First-principles data

Crystal	Case	Theory	Remark	E_a from the adsorbed state [eV]	E_TS relative to the separated reactants [eV]
Co(0001) with 1 ML of H in fcc hollow sites	reaction MoO2Cl2 → MoOCl2* + O*, cell footprint 0.84 nm²	optB88-vdW//r2SCAN+rVV10	r2SCAN+rVV10 missed its lab check on barriers; from a constrained structure, not a true saddle	2.69	2.18
OCH3-functionalized α-cristobalite SiO2(101) (4.9 groups nm⁻²)	reaction HfCl4 → HfCl3* + Cl* (opening one of the surface's Si-O bonds), cell footprint 1.63 nm²	r2SCAN+rVV10	this method missed its lab check on barriers; a higher saddle may lie on the way	1.74	0.68